With DFT (r2SCAN), we obtain for Mg2S8VY3 (space group R-3m, #166) (T = 300 K) a lattice thermal conductivity along the a axis of 5.6 W/(m·K), a LTC along the b-axis of 5.6 W/(m·K) and a c-axis phonon thermal conductivity kph of 5.2 W/(m·K).